Calculated properties

transition-state theory on rev-vdW-DF2//r2SCAN+rVV10 (no better than guessing on published processes) gives the initial uptake of HfI4 after the inhibitor aniline (100 Pa; a layer with a one-molecule gap in each cell wherever it stays) on bare W(110) against amorphous Si3N4 having 4.3 NH2 and 4.3 NH sites per nm² (precursor pressure of 10 Pa) (remark: this method missed its lab check on sticking probabilities; first steps on ideal surfaces, not a film's selectivity; one patch of a glass that a learned potential made; the slab has a lower form; this approach missed its lab check on selectivity; uptake on Si3N4 may be too high; uptake on W(110) may be too high) a log10 of the uptake rate ratio of W(110) to Si3N4 at 150 °C of 0.0, a log10 of the uptake rate ratio of W(110) to Si3N4 at 250 °C of 0.0 and a log10 of the uptake rate ratio of W(110) to Si3N4 at 350 °C of 0.0.